First-principles data

orthorhombic copper germanium selenide (Imm2, orthorhombic), +1% biaxial strain in the (001) plane by r²SCAN -> lowest optical-branch frequency at the BZ center (negative for an imaginary mode) 53.36 cm^-1
ZrLi3NaSe4 (P-43m, cubic) by WC -> lowest optical-branch frequency at the BZ center (negative for an imaginary mode) 55.50 cm^-1
calcium hafnium oxide (CaHfO3) (R-3, rhombohedral) by GGA-PBEsol -> lowest optical-branch frequency at the BZ center (negative for an imaginary mode) 121.8 cm^-1, relative permittivity εr (electronic contribution, averaged over directions) 4.007, n_avg (long-wavelength limit, mean over directions) 2.002, birefringence (ne − no) -0.116
MgGeSnS3 (P3m1, trigonal) by GGA-PBEsol -> lowest optical-branch frequency at the BZ center (negative for an imaginary mode) 53.51 cm^-1
ScK2Cl5 (P4/mmm, tetragonal) by GGA-PBEsol -> lowest optical-branch frequency at the BZ center (negative for an imaginary mode) -35.43 cm^-1, relative permittivity εr (electronic contribution, averaged over directions) 2.705, n_avg (long-wavelength limit, mean over directions) 1.645, birefringence (ne − no) 0.042
Al4ZnAs4S (R3m, rhombohedral), +1.6% biaxial strain in the (0001) plane by r²SCAN -> lowest optical-branch frequency at the BZ center (negative for an imaginary mode) 53.98 cm^-1, relative permittivity εr (electronic contribution, averaged over directions) 7.732, n_avg (long-wavelength limit, mean over directions) 2.781
ordered RhCd0.5Hg1.5 (Cmmm, orthorhombic), +3% uniaxial strain along [010] by r²SCAN -> lowest optical-branch frequency at the BZ center (negative for an imaginary mode) 49.48 cm^-1
Sr6SnSiNF (F-43m) by GGA-PBEsol -> lowest optical-branch frequency at the BZ center (negative for an imaginary mode) -36.78 cm^-1
NaH2N (P-421m), -0.5% biaxial strain in the (001) plane by PET-OMat-S+D3(BJ) (machine-learned potential) -> lowest optical-branch frequency at the BZ center (negative for an imaginary mode) 143.5 cm^-1
Mg2SO (Cmmm, orthorhombic), +5.4% shear strain between [010] and [100] by r²SCAN+D3(BJ)-ATM -> lowest optical-branch frequency at the BZ center (negative for an imaginary mode) 62.09 cm^-1, relative permittivity εr (electronic contribution, averaged over directions) 3.434, n_avg (long-wavelength limit, mean over directions) 1.853
AuGeTaO5 (C2/c, monoclinic), on the lattice of AgGeTaO5 by GGA-PBEsol -> lowest optical-branch frequency at the BZ center (negative for an imaginary mode) -77.08 cm^-1
In2Ca2S5 (P-3m1, trigonal), +0.8% biaxial strain in the (0001) plane by HSE06+D3 -> lowest optical-branch frequency at the BZ center (negative for an imaginary mode) 25.03 cm^-1